DFT (PBEsol) gives the (11-20) surface of ScAgS2 (R3m) (3.7 Å film) an electron affinity of 3.93 eV. DFT-LDA predicts that the lonsdaleite-type Sn (0001) surface (3.8 Å film with H-terminated surfaces) has an electron affinity of 4.29 eV. DFT (PBEsol) predicts that a (11-20)-oriented surface of YAlO3 (yttrium aluminum oxide) (No. 167) (10.5-Å-thick slab) has an electron affinity of 2.48 eV. PBE0@PBE predicts that the ordered Ga0.5Al0.5N (110) surface (No. 123) (10.3-Å-thick slab) has an electron affinity of 2.89 eV.